| Compound | System | Method | Maximum gap diameter in the layer after loss of its most weakly bound molecule [angstrom] | θ_vdW | Largest opening diameter [angstrom] | Mean h_top of the molecules, measured from the surface [angstrom] |
|---|---|---|---|---|---|---|
| Ru(0001) (clean surface) | full inhibitor layer of trimethoxy(propyl)silane (bound by Si(nPr)(OMe)3 → SiC6H15O3* + ½ H2), surface cell area 1.57 nm², 1.9 molecules nm⁻² | r²SCAN+rVV10 | 5.5 | 0.91 | 1.5 | 6.3 |